Computed values

Se migration in the +1 charge state along the Si⁰-Si²⁺-O path at the Si(001)/SiO2 interface under -1.5% strain (model B, entry 55, Si-Si bond length 2.36 Å, Si-O-Si bond angle 153°) by PET-MAD (a learned potential) → site energy difference (final site minus initial site) 1.73 eV, migration barrier 2.33 eV
O migration along O–Si⁴⁺–O in amorphous SiO2 (model E, site 31, ∠Si–O–Si = 120° and 120°) by PET-MAD (a learned potential) → site energy difference (final site minus initial site) 0.268 eV, migration barrier 2.00 eV
As hopping along Si⁰-Ge(for Si²⁺)-O at a Si(110)/SiO2 interface, model A (entry 40: Si-Si 2.33 Å, Si-O-Si 145°) with charge +1 by PET-MAD (a learned potential) → site energy difference (final site minus initial site) 0.455 eV, migration barrier 1.32 eV
Cu diffusion via the O-Si⁴⁺-O path in a-SiO2 with net charge +1 (model B, site 55, Si-O-Si bond angles of 130° and 135°) by DFT-HSE06 → site energy difference (final site minus initial site) 0.824 eV, migration barrier 0.824 eV
Sb migration along the Si⁰-Si¹⁺-O path at the Si(111)/SiO2 interface (model A, entry 40: Si-Si bond length 2.33 Å, Si-O-Si bond angle 140°) under +5.0% strain by PET-MAD (a learned potential) → site energy difference (final site minus initial site) 0.912 eV, migration barrier 1.38 eV
C migration along the CH2–Si⁴⁺–CH2 path (each CH2 replacing O) at the Si(110)/SiO2 interface under +2.0% strain (model D, around site 25, Si–O–Si angles of 141° and 127°) by PET-MAD (a learned potential) → site energy difference (final site minus initial site) 3.53 eV, migration barrier 3.89 eV
silicon atom jump along Si(0)-Si(III)-O at the interface between Si(001) and SiO2 (model A, entry 1, with Si-Si distance 2.39 Å and Si-O-Si angle 118°) under an applied strain of +3.7% by DFT-HSE06 → site energy difference (final site minus initial site) 1.78 eV, migration barrier 2.13 eV
Al hopping along Ge(for Si³⁺)-O-Si⁴⁺ at a Si(111)/SiO2 interface, model A (across 40: Si-O-Si 159°) by r²SCAN (CP2K, on a learned potential's structure, spin orbit: False) → site energy difference (final site minus initial site) 1.12 eV, migration barrier 1.48 eV
Si hopping along O-Ge(for Si⁴⁺)-O in amorphous SiO2, model C (around 33: Si-O-Si 126° and 155°) by PET-MAD (a learned potential) → site energy difference (final site minus initial site) 0.892 eV, migration barrier 1.48 eV
B hopping along CH2(for O)-Si⁴⁺-NH(for O) at a thick rough Si(001)/SiO2 interface, model C (around 24: Si-O-Si 136° and 125°) at -2.0% strain with charge +1 by PET-MAD (a learned potential) → site energy difference (final site minus initial site) -0.621 eV, migration barrier 2.08 eV
phosphorus atom moving along the Si³⁺–O–Si³⁺ unit (site 6, bond angle 137°) at the boundary between (001) silicon and SiO2 in model B by HSE06 (CP2K, on a learned potential's structure) → site energy difference (final site minus initial site) 0.0266 eV, migration barrier 0.211 eV
single sulfur hop from O past Si(IV) to the S atom that replaces O in noncrystalline SiO2 (structural model E, site 31, 120° and 120° Si-O-Si linkages) by DFT-HSE06 → site energy difference (final site minus initial site) -0.803 eV, migration barrier 1.31 eV
interfacial B migration in Si(001)/SiO2 (model A, path O-Si⁴⁺-O, site 21, Si-O-Si angles 144°, 139°) by PET-MAD (a learned potential) → site energy difference (final site minus initial site) 0.608 eV, migration barrier 1.48 eV
Cs hopping along NH(for O)-Si⁴⁺-O in amorphous SiO2, model A (around 116: Si-O-Si 154° and 141°) by r²SCAN (CP2K, on a learned potential's structure) → site energy difference (final site minus initial site) 1.34 eV, migration barrier 4.34 eV
C migration along the NH–Ge–NH path (each NH replacing O, Ge replacing Si⁴⁺) at the Si(001)/SiO2 interface under -1.0% strain (model A, around site 4, Si–O–Si angles of 126° and 162°) by PET-MAD (a learned potential) → site energy difference (final site minus initial site) 1.65 eV, migration barrier 2.61 eV
C transfer between bridging O atoms on the same Si⁴⁺ (Si–O–Si angles 137° and 138°) around site 79 in a-SiO2 model A by PET-MAD (a learned potential) → site energy difference (final site minus initial site) 0.116 eV, migration barrier 2.38 eV